DFT results

r²SCAN gives SrAg6In6 (Immm) a resistivity × MFP, worst axis of 19.2 ×10⁻¹⁶ Ω m². r²SCAN predicts that Ag6InGa2 (P-1) has a resistivity × MFP, worst axis of 18.3 ×10⁻¹⁶ Ω m².